{"formula": "decomposition of surface-bound Ti(CH3)Cl2 to surface-bound TiCl2 and CH3 on aluminum-terminated Al3Ti(110)", "xc": "optB88-vdW//rev-vdW-DF2", "remark": "the same calculation in rev-vdW-DF2 missed its lab check", "activation barrier from the adsorbed reactant [eV]": 0.52}
{"formula": "a-MoO3 surface (4.1 OH nm⁻²) representing the native oxide of molybdenum", "case": "reaction O-H* + Ru(C6H6)(chd) → O-Ru(chd)(C6H6·H)* (Ru(C6H6)(chd) = (benzene)(1,3-cyclohexadiene)ruthenium), in-plane cell area 1.46 nm²", "xc": "r²SCAN+rVV10", "remark": "not checked against measurements; one patch of a glass that a learned potential made", "reaction energy (from the separated reactants to the adsorbed products) [eV]": -1.28}